Simulation summary

When Mg₄Se₃S [R3m, No. 160] is calculated with r2SCAN+rVV10, the highest hole effective mass in any crystal direction is 18.3 m0, the energy separation between the highest and second-highest valence bands at the VBM k-point is 0.00 eV, the minimum VB1–VB2 splitting over states near the VBM is 0.00 eV and the energy separation between the VBM and the opposite-spin valence band edge is 0.00 eV.
We ran r2SCAN+rVV10 on ZrSe₂ [Fd3̄m, No. 227] and found that its highest hole effective mass in any crystal direction is 0.52 m0, its energy separation between the highest and second-highest valence bands at the VBM k-point is 0.00 eV, its minimum VB1–VB2 splitting over states near the VBM is 0.00 eV and its energy separation between the VBM and the opposite-spin valence band edge is 0.00 eV.
When Ni₂Zr₃S₆ [R3, No. 146] is calculated with r2SCAN+rVV10, the highest hole effective mass in any crystal direction is 1.01 m0, the energy separation between the highest and second-highest valence bands at the VBM k-point is 0.00 eV, the minimum VB1–VB2 splitting over states near the VBM is 0.00 eV and the energy separation between the VBM and the opposite-spin valence band edge is 0.00 eV.
When Zn₅BeSe₄Br₄ [Cmm2, No. 35] is calculated with a calculation of effective masses (r2SCAN on HSE06's structure, without spin-orbit coupling) (remark: or more), the highest hole effective mass in any crystal direction is 50 m0.
When LuCuZn₂Te₄ [R3m, No. 160] is calculated with r2SCAN+rVV10, the highest hole effective mass in any crystal direction is 1.21 m0, the energy separation between the highest and second-highest valence bands at the VBM k-point is 0.12 eV, the minimum VB1–VB2 splitting over states near the VBM is 0.04 eV and the energy separation between the VBM and the opposite-spin valence band edge is 0.00 eV.
We ran DFT (r2SCAN) on Bi2WO6 [Pbcn] and found that its highest hole effective mass in any crystal direction is 4.92 m0, its energy separation between the highest and second-highest valence bands at the VBM k-point is 0.21 eV, its minimum VB1–VB2 splitting over states near the VBM is 0.00 eV and its energy separation between the VBM and the opposite-spin valence band edge is 0.00 eV.
We ran DFT (r2SCAN) on TiSnO₃ [P3̄1c, No. 163] and found that its highest hole effective mass in any crystal direction is 0.52 m0, its energy separation between the highest and second-highest valence bands at the VBM k-point is 1.00 eV, its minimum VB1–VB2 splitting over states near the VBM is 0.60 eV and its energy separation between the VBM and the opposite-spin valence band edge is 0.00 eV.
We ran r2SCAN+rVV10 on ScRhO₃ [R3c, No. 161] and found that its highest hole effective mass in any crystal direction is 4.14 m0, its energy separation between the highest and second-highest valence bands at the VBM k-point is 0.34 eV, its minimum VB1–VB2 splitting over states near the VBM is 0.00 eV and its energy separation between the VBM and the opposite-spin valence band edge is 0.00 eV.
When AgZnInF₆ [R3, No. 146] is calculated with r2SCAN+rVV10 (remark: or more), the highest hole effective mass in any crystal direction is 50 m0.
We ran r2SCAN+rVV10 on CdZnInOF₅ [Cmm2, No. 35] (remark: or more) and found that its highest hole effective mass in any crystal direction is 50 m0.
When Ga₂GeTe [Pmc2₁, No. 26] is calculated with r2SCAN+rVV10, the highest hole effective mass in any crystal direction is 0.82 m0, the energy separation between the highest and second-highest valence bands at the VBM k-point is 0.04 eV, the minimum VB1–VB2 splitting over states near the VBM is 0.01 eV and the energy separation between the VBM and the opposite-spin valence band edge is 0.00 eV.
We ran DFT (r2SCAN) on pyrochlore Y₂Zr₂O₇ and found that its highest hole effective mass in any crystal direction is 1.53 m0, its energy separation between the highest and second-highest valence bands at the VBM k-point is 0.00 eV, its minimum VB1–VB2 splitting over states near the VBM is 0.00 eV and its energy separation between the VBM and the opposite-spin valence band edge is 0.00 eV.
We ran r2SCAN+rVV10 on LiGa₂SbTe₂ [I4̄m2, No. 119] and found that its highest hole effective mass in any crystal direction is 0.76 m0, its energy separation between the highest and second-highest valence bands at the VBM k-point is 0.00 eV, its minimum VB1–VB2 splitting over states near the VBM is 0.00 eV and its energy separation between the VBM and the opposite-spin valence band edge is 0.00 eV.
When Zn₂BeSe₂Br₂ [P4̄m2, No. 115] is calculated with a calculation of effective masses (r2SCAN on HSE06's structure, without spin-orbit coupling) (remark: or more), the highest hole effective mass in any crystal direction is 50 m0.
When AlSiP [P3m1, No. 156] is calculated with r2SCAN+rVV10, the highest hole effective mass in any crystal direction is 3.90 m0, the energy separation between the highest and second-highest valence bands at the VBM k-point is 0.00 eV, the minimum VB1–VB2 splitting over states near the VBM is 0.00 eV and the energy separation between the VBM and the opposite-spin valence band edge is 0.00 eV.
We ran r2SCAN+rVV10 on Hf₄GeSe₉ [R3̄m, No. 166] and found that its highest hole effective mass in any crystal direction is 1.46 m0, its energy separation between the highest and second-highest valence bands at the VBM k-point is 0.40 eV, its minimum VB1–VB2 splitting over states near the VBM is 0.29 eV and its energy separation between the VBM and the opposite-spin valence band edge is 0.00 eV.
We ran r2SCAN+rVV10 on KNbS2 [P63/mmc] and found that its highest hole effective mass in any crystal direction is 0.67 m0, its energy separation between the highest and second-highest valence bands at the VBM k-point is 0.78 eV, its minimum VB1–VB2 splitting over states near the VBM is 0.55 eV and its energy separation between the VBM and the opposite-spin valence band edge is 0.00 eV.
When Ca₃PbS₄ [I4/mmm, No. 139] is calculated with r2SCAN+rVV10 (remark: or more), the highest hole effective mass in any crystal direction is 50 m0.
We ran r2SCAN+rVV10 on AlSi₄C₄N [R3m, No. 160] (remark: or more) and found that its highest hole effective mass in any crystal direction is 50 m0.
When LiGaO2 [Cm] is calculated with a calculation of effective masses (r2SCAN on HSE06's structure, without spin-orbit coupling) (remark: or more), the highest hole effective mass in any crystal direction is 50 m0.